DFT results

r²SCAN+U predicts that TlCo$_4$NbO$_7$ in P6$_3$mc has a B$_0$ of 155 GPa.
DFT-HSE06 gives HfW$_2$O$_8$ in C2/c a volume per atom of 13.2 Å3/atom.
the Bethe-Salpeter equation for an X-ray absorption spectrum (on r²SCAN's bands) predicts that (SF$_3$)(BF$_4$) in R3 has a σ$_{abs}$ at the first S K-edge XAS peak (BSE) of 1.52 Mb.
DFT-HSE06 gives NaAgSb$_2$ in C222$_1$ a total magnetic moment per atom of 0.00 μB/atom.